Simulation summary

1. α-Al2O3 in R-3c, interstitial W, charge +2, spin 1, about S6 symmetry, nucleus: Al with 6 O at 1.82 to 2.00 Å, 3.71 Å from the atom with the most spin, mean of 6 alike: r2SCAN on HSE06 geometries (remark: the isotropic part lacks core polarization) isotropic ²⁷Al HFCC 4.55 MHz, ²⁷Al anisotropic hyperfine constant b (A∥ = a + 2b) 0.60 MHz
2. AlN, W_Al, charge -1, spin 2, about Cs symmetry, nucleus: Al with 4 N at 1.83 to 1.90 Å, 3.32 Å from the atom with the most spin, mean of 2 alike: HSE06 (remark: sensitive to the k-mesh; the isotropic part lacks core polarization) isotropic ²⁷Al HFCC 9.38 MHz, ²⁷Al anisotropic hyperfine constant b (A∥ = a + 2b) 0.51 MHz